According to PBE, CHf2Si [Pmm2] has a density of electronic states g(E) within roughly 0.2 eV on either side of the Fermi level of 0.393 states/eV per atom and an average Fermi velocity of 2.903 10⁵ m/s.
According to LAK, a 2D sheet of Ba3O4Sn (-1% uniaxial strain along a shortest lattice vector) (remark: doubtful) has an ionisation energy of 3.67 eV.
At the LDA level, AlAsGaSb [P3m1] (+1.6% uniaxial strain along [0001]) (remark: without LO-TO splitting) shows a maximum zone-center phonon frequency (no LO-TO splitting) of 328 cm-1.
According to LDA, N6SnV5 [C2/m] (remark: doubtful: it includes the strain energy of another functional's geometry) has an enthalpy of formation of -1.11 eV atom⁻¹.